| crystal | symmetry | case | method | remark | result |
|---|---|---|---|---|---|
| trigonal SnSiTe3 | P-31m | - | rVV10 | - | density of states N(E) averaged over approximately EF ± 0.4 eV 0.393 states/eV per atom |
| trigonal TaWMo2S8 | P3m1 | on the lattice of TaWV2S8 | PBEsol+SOC | - | density of states N(E) averaged over approximately EF ± 0.4 eV 0.181 states/eV per atom |
| tetragonal TiNb5Fe4Pd2 | I4/mmm | - | LDA | - | density of states N(E) averaged over approximately EF ± 0.4 eV 0.897 states/eV per atom |
| monoclinic ordered In1.5Ga0.5NSb | Cm | - | r²SCAN | - | density of states N(E) averaged over approximately EF ± 0.4 eV 0.147 states/eV per atom |
| orthorhombic Li3Rh6SiGe2 | Immm | - | GGA-PBEsol | - | density of states N(E) averaged over approximately EF ± 0.4 eV 0.274 states/eV per atom; Voigt–Reuss–Hill shear modulus 108.9 GPa; Young's modulus (Voigt–Reuss–Hill average) 275.9 GPa; highest Gamma-point phonon wavenumber of the calculated cell 487.6 cm⁻¹; mixing enthalpy with respect to Fm-3m LiRh2Ge and Fm-3m LiRh2Si 1.690 meV/atom; isotropic Poisson ratio (VRH) 0.267 |
| L10-ordered IrMn | - | - | HSE | - | density of states N(E) averaged over approximately EF ± 0.4 eV 0.783 states/eV per atom; largest local magnetic moment (spin contribution) 4.192 μB |
| IrRh2Si2 | C2/m | - | LDA | - | density of states N(E) averaged over approximately EF ± 0.4 eV 0.250 states/eV per atom |
| tetragonal HfTa3Ga4Sb4 | I4mm | - | OFR2 | - | density of states N(E) averaged over approximately EF ± 0.4 eV 0.516 states/eV per atom |
| HfTiMoPt | I4/mmm | - | mBEEF | - | density of states N(E) averaged over approximately EF ± 0.4 eV 0.639 states/eV per atom; mixing enthalpy with respect to P4/mmm Hf2MoPt and P4/mmm Ti2MoPt 19.46 meV/atom |
| orthorhombic Cu2SnSeTe2 | Cmc21 | on the lattice of Cu2GeSeTe2 | r²SCAN | - | density of states N(E) averaged over approximately EF ± 0.4 eV 0.190 states/eV per atom |
| FeCo5Te6 | R-3 | - | r²SCAN | - | density of states N(E) averaged over approximately EF ± 0.4 eV 0.802 states/eV per atom; highest Gamma-point phonon wavenumber of the calculated cell 229.5 cm⁻¹; mixing enthalpy with respect to P63/mmc CoTe and P63/mmc FeTe 42.73 meV/atom |
| monoclinic Ba2SrCu6Ga3 | C2/m | - | r²SCAN | doubtful | density of states N(E) averaged over approximately EF ± 0.4 eV 0.538 states/eV per atom |
| pyrite-type OsO2 | - | - | vdW-DF3-opt2 | - | density of states N(E) averaged over approximately EF ± 0.4 eV 0.543 states/eV per atom |
| tetragonal Sc2CuAg2 | I4/mmm | - | LDA | - | density of states N(E) averaged over approximately EF ± 0.4 eV 0.722 states/eV per atom |
| monoclinic ordered Hf0.5Zr0.5TaSe4 | C2/m | - | optB88-vdW | - | density of states N(E) averaged over approximately EF ± 0.4 eV 0.381 states/eV per atom |
| monoclinic V2CrW3Pt6 | C2/m | - | HSE | not the ground state | density of states N(E) averaged over approximately EF ± 0.4 eV 0.392 states/eV per atom; spin polarization around the Fermi energy 7.00 %; largest local magnetic moment (spin contribution) 3.386 μB |
| monoclinic Ni4CuAgAl6 | C2/m | on the lattice of Ti4CuAgAl6 | r²SCAN+rVV10 | - | density of states N(E) averaged over approximately EF ± 0.4 eV 0.437 states/eV per atom |
| orthorhombic ordered NbAs0.125P0.875 | Cmm2 | +1.6% biaxial strain in the (010) plane, other dimensions held | r²SCAN+SOC | - | density of states N(E) averaged over approximately EF ± 0.4 eV 0.244 states/eV per atom; energy difference ΔE with respect to the unstrained lattice 10.65 meV/atom; average in-plane stress (tensile positive) 6.338 GPa |
| tetragonal La2Lu4CuAg | I4mm | - | r²SCAN+SOC | - | density of states N(E) averaged over approximately EF ± 0.4 eV 1.252 states/eV per atom; mixing enthalpy with respect to P4mm LaLu2Cu and P4mm LaLu2Ag 11.08 meV/atom |
| WIn2SbO8 | Cmmm | - | GGA-PBEsol | - | density of states N(E) averaged over approximately EF ± 0.4 eV 0.104 states/eV per atom |
| LiSe8 | C2/m | - | r²SCAN+D3(BJ) | - | density of states N(E) averaged over approximately EF ± 0.4 eV 0.263 states/eV per atom |
| triclinic ZrAuGaSn | P-1 | - | LDA (VWN) | - | density of states N(E) averaged over approximately EF ± 0.4 eV 0.445 states/eV per atom |
| Sc3CoRuNi | I4/mmm | - | LDA | - | density of states N(E) averaged over approximately EF ± 0.4 eV 0.491 states/eV per atom |
| β-AgMgSb | - | - | HSE | - | density of states N(E) averaged over approximately EF ± 0.4 eV 0.256 states/eV per atom |